Formula  Space group  Case  observed  Theory  Remark  Result
Au₄Ni₃  Cm  in the ferromagnetic phase  -  LDA  -  calculated Eg 0.0 eV
MoS₂Se₂W  P3m1  biaxial ε∥ = -2.4%, (0001) plane  -  PBE+D3(BJ)  -  a-axis lattice constant 3.137 Å; c lattice constant 25.05 Å; ρ_calc 7.803 g cm⁻³; mean nearest-neighbour distance 2.444 Å; min. Mo–1NN distance 2.389 Å; longest Mo bond length in the first coordination shell 2.511 Å
Fe2IrNi5  I4/mmm  -  -  optB88-vdW  -  net spin moment 1.2 μB/atom
InO₇ScZn₄  P6₃/mmc  -  -  PBE  -  ρ_calc 5.297 g cm⁻³; mean nearest-neighbour distance 2.012 Å; a-axis lattice constant 3.383 Å; c lattice constant 33.74 Å; avg. NN distance at the Sc site (5 neighbors) 2.032 Å
N₅V₃Zr₂  R-3m  uniaxial strain ∥ [0001]: -2.25%, transverse dimensions constant  -  PBE  -  mean nearest-neighbour distance 2.129 Å; min. V–1NN distance 2.082 Å; longest V bond length in the first coordination shell 2.101 Å
CoFeNi  Pmm2  -  -  EAM (force field)  -  V/N 11 Å³/atom
Co7Ni  Pmm2  -  -  r2SCAN  -  a-axis lattice constant 4.001 Å; b-axis lattice constant 4.948 Å; c lattice constant 4.285 Å; ρ_calc 9.225 g cm⁻³; mean nearest-neighbour distance 2.455 Å; min. Ni–1NN distance 2.455 Å
BCoNi  Ima2  -  -  PBEsol  -  a-axis lattice constant 4.159 Å; b-axis lattice constant 4.917 Å; c lattice constant 4.922 Å; ρ_calc 8.477 g cm⁻³; mean nearest-neighbour distance 2.092 Å
ordered Sn₀.₄₃₇₅Ge₀.₁₈₇₅Si₀.₃₇₅  Pm  biaxial ε∥ = -1.5%, (010) plane  -  r2SCAN  -  a-axis lattice constant 7.224 Å; b-axis lattice constant 4.229 Å; c lattice constant 13.74 Å; ρ_calc 4.817 g cm⁻³; mean nearest-neighbour distance 2.512 Å; min. Ge–1NN distance 2.452 Å
ordered W₀.₇₅Mo₀.₂₅O₃  P4mm  -  -  HSE06@PBE  -  calculated smallest direct gap 1.812 eV
ilmenite-type MnNiO₃  R-3  -2.4% (11-20) biaxial strain, out-of-plane dimension fixed  unstrained MnNiO3 (R-3): saturation moment per atom 0.088 μB (298 K, room temperature, not ground state)  PBEsol  -  net spin moment 0.2 μB/atom
Br₄CuIn  R-3m  -  -  PBE  doubtful: it includes the strain energy of another functional's geometry  E_f -0.5 eV per atom
CoTi  Pm-3m  -  -  r2SCAN  -  net spin moment 0.4 μB/atom
NiCu  P-6m2  -  -  r2SCAN  -  average vF 3.700 10⁵ m/s
Ag₂AuPb₂  Aea2  lattice fixed to that of AuAg₂In₂  -  PBEsol  -  mean nearest-neighbour distance 2.701 Å; avg. NN distance at the Pb site (9 neighbors) 3.013 Å
Ge2N2O  Cmc21  -  -  PBE  doubtful  E_f -0.5 eV per atom
ordered In₀.₄Ga₀.₆Sb  I-4m2  +2.4% (001) biaxial strain, out-of-plane dimension fixed  -  PBEsol  -  average in-plane stress (tensile positive) 2.266 GPa
Se₄SnTi  P2/m  -  -  PBE+D3(BJ)  -  softest optical mode frequency at q = 0 (negative if unstable) 49.08 cm⁻¹
NbN (niobium nitride)  I4₁md  -  -  PBE  without LO-TO splitting  highest optical phonon frequency at Γ 569 cm⁻¹
SiO₂ (silica)  P1  +1% (001) biaxial strain, out-of-plane dimension fixed  -  PET-MAD-S 1.6 (machine-learned potential)  -  strain energy Es 1.568 meV per atom; average in-plane stress (tensile positive) 1.446 GPa
Ca3SnCl8  P3m1  -  -  rev-vdW-DF2  -  electron effective mass m* 0.62 m₀
GeMg₂O₆Ti  R3  -  -  SevenNet-l3i5 (machine-learned potential)  -  E_f -2.5 eV per atom
anatase titanium dioxide  -  uniaxially strained by -0.75% along [001]  -  Buckingham (force field)  -  softest optical mode frequency at q = 0 (negative if unstable) 227.1 cm⁻¹
zinc-blende InAs  F-43m  -2% biaxial strain in the (001) plane  -  GFN1-xTB (tight binding)  -  strain energy Es 3.107 meV per atom; average in-plane stress (tensile positive) -0.906 GPa
2H-silicon carbide  P6₃mc  uniaxially strained by -3% along [1-100]  unstrained SiC (6H, P63mc): static permittivity 9.7  PBE  -  static dielectric constant 10
Sr2NCl  R-3m  -  -  PBEsol  -  static dielectric constant 15
Na₂SnCl₆ (sodium hexachlorostannate)  P4/mnc  -  -  LDA  doubtful: it includes the strain energy of another functional's geometry  E_f -1.6 eV per atom
ordered AlSe₀.₇₅S₀.₂₅  P3m1  biaxial ε∥ = -1.5%, (0001) plane  -  PBE+D3(BJ)  -  calculated Eg 1.3 eV
Co₃IrSi₄  R3  -  -  GFN1-xTB (tight binding)  -  elastic modulus C44 67.26 GPa; Voigt-Reuss-Hill Poisson ratio ν_VRH 0.337; longitudinal acoustic velocity (polycrystalline average) 5.629 km s⁻¹; S-wave velocity of the polycrystalline material 2.790 km s⁻¹; elastic-constant Debye temperature TD 403.2 K
NaCl-type lanthanum arsenide  -  uniaxially strained by +0.5% along [111]  -  revPBE+D3(BJ)  -  softest optical mode frequency at q = 0 (negative if unstable) 142.1 cm⁻¹
BaSrCaMgSi2O8  P3m1  -3% uniaxial strain along [0001]  -  rigid-ion Morse (force field)  -  strain energy Es 8.729 meV per atom; σ_uniaxial (tensile > 0) -7.352 GPa
tetragonal dimolybdenum nitride  -  -  -  PBEsol  -  average DOS within approximately ±0.2 eV of the Fermi level 0.682 states/eV per atom